ScZrPtPd (F-43m)
functional: PBEsol
bulk modulus K: 154 GPa

GaBNP (P3m1), (11-20)-oriented surface, 7.9 Å film
functional: r2SCAN
EA: 3.8 eV

HgZn4S2Te3 (R3m), point defect Va_S (q = 0) (site 1 of 2), 40-atom cell, from the pure elements
functional: HSE06
remark: doubtful: it includes the strain energy of another functional's geometry
ΔEf: 3.7 eV

Fe6Co (I4/mmm), (001)-oriented surface, 9.8 Å film
functional: r2SCAN
magnetic moment per atom: 2.7 Bohr magnetons per atom

MgY2HfO6 (R3), P substituting for O (site 1 of 2), 1 in 24
functional: r2SCAN
total magnetization of the cell: 1 μB
maximum local spin moment: 0.411 μB

YPd2Sn (P63/mmc), neutral Sn-on-Pd antisite, 32-atom cell
functional: HSEsol
N(E) within ~0.4 eV of EF: 0.375 states/eV per atom

SrCoGe2 (R-3m), (11-20) surface, 6.0 Å film
functional: PBEsol
surface energy: 1.0 J/m²

K2PbSeTe (P21/m), point defect Va_Pb (q = 0), 40-atom cell
functional: r2SCAN
mean radial shift ⟨Δr⟩ of the defect's first neighbours (negative if inward): 0.109 Å
maximum atomic displacement in the host lattice: 0.304 Å

ZnHg2Se3 (Cm)
functional: HSE06
theoretical electronic band gap: 0.5 eV

KHS (Cmcm), (100)-oriented surface, 9.3 Å film
functional: WC
ionization potential: 4.6 eV

Pd2Te2SeS (P3m1)
functional: HSE06+D3(BJ)
remark: doubtful: it includes the strain energy of another functional's geometry
formation enthalpy: -0.4 eV atom⁻¹

UAg2Tl2Se4 (C2/m)
functional: PBEsol+SOC
magnetic moment per atom: 0.2 Bohr magnetons per atom

Ge5Si3C6 (Cm), point defect Al_Ge (site 5 of 5), 1 in 20
functional: r2SCAN
substitutional energy: -0.6 eV

MgWPt2 (P4/mmm), neutral Mg vacancy, 32-atom cell, from the pure elements
functional: HSE06
remark: doubtful: it includes the strain energy of another functional's geometry
ΔEf: 1.8 eV

Tl2SnF2Br4 (C2/m)
functional: LDA
remark: doubtful: it includes the strain energy of another functional's geometry
formation enthalpy: -1.6 eV atom⁻¹

Pd7Au6Sn3 (P4/mmm), point defect Va_Sn (q = 0) (next to 12 Pd), 32-atom cell, from the pure elements
functional: r2SCAN+SOC
remark: doubtful: it includes the strain energy of another functional's geometry
ΔEf: 2.7 eV

Ni3Cu3Al2 (P3m1), point defect Pd_Ni (next to 12 Ni), 16.7% Pd
functional: r2SCAN
N(E) within ~0.4 eV of EF: 0.666 states/eV per atom
near-EF spin polarization: -40.32 %
total magnetization of the cell: 2.639 μB
maximum local spin moment: 0.830 μB

Cu3SbSe4 (P-43m), point defect Bi_Se, 1 in 16
functional: vdW-DF3-opt1
remark: doubtful: it includes the strain energy of another functional's geometry
substitutional energy: 1.1 eV

Ta4NbGe3 (I4/mcm), (001) surface, 11.4 Å film
functional: r2SCAN
surface energy: 1.9 J/m²

CoNiPt2 (P-1)
functional: HSE06
magnetic moment per atom: 1.0 Bohr magnetons per atom

YScPd2Ga2 (P-3m1), (11-20) surface, 6.6 Å film
functional: r2SCAN
surface energy: 1.6 J/m²

ScInGaN3 (P3m1), neutral Sc vacancy (site 1 of 2), 36-atom cell, from the pure elements
functional: r2SCAN+D3(BJ)
ΔEf: 10.3 eV

Hf3RhCo2Al3 (P-62m)
functional: SevenNet-0 (machine-learned potential)
bulk modulus K: 140 GPa

SrRhGeSi2 (I4mm), neutral Ge vacancy, 25-atom cell, from the pure elements
functional: PET-MAD-S 1.6 (machine-learned potential)
ΔEf: 1.7 eV